Simulation summary

D019 MoRh3 was studied in PBE, where its compression modulus equals 273 GPa.
Within r2SCAN+rVV10, S2 Sb1 Tl1 in P-1 (no spin) is found to have a compression modulus of 24 GPa.
Within r²SCAN, ScNiAl in Cmcm is found to have a compression modulus of 122 GPa.
Within r²SCAN, As1 Te1 Zr2 in P6_3/mmc is found to have a compression modulus of 102 GPa.
Lu3SnC in Pm-3m was studied in r²SCAN, where its compression modulus equals 97 GPa.
Cr1 O2 Pd1 in R-3m was studied in r²SCAN, where its compression modulus equals 190 GPa.
NiW2O6 in P42/mnm was studied in r²SCAN, where its compression modulus equals 236 GPa.
AlTiMoO6 in Cmmm was studied in r²SCAN, where its compression modulus equals 253 GPa.